Simulation summary

monoclinic zirconium dioxide in P21/c, complex of tantalum at the zirconium position and calcium at the zirconium position (Ta(Zr)–Ca(Zr)), charge -2, spin 1/2, about C1 symmetry, nucleus: Zr with 7 O at 2.07 to 2.27 Å, 3.46 Å from the atom with the most spin by hybrid DFT (HSE06) (remark: not checked against measurements) → quadrupole coupling eQVzz/h of ⁹¹Zr -19.4 MHz, field-gradient asymmetry η 0.38